Calculated properties

crystal & symmetry & system & functional & remark & energy barrier to diffusion parallel to the (100) plane uncorrected for zero-point vibrations [eV] & ZPE-corrected (100) in-plane migration barrier (ZPE from r2SCAN) [eV] \\
\hline
orthorhombic iridium silicide IrSi & Pnma, #62 & S_i migration, the diffusing sulfur pushes a host silicon atom off its site and takes its place along the way & r2SCAN+rVV10 on rescaled r2SCAN geometries & not checked against measurements & 1.86 & 1.83 \\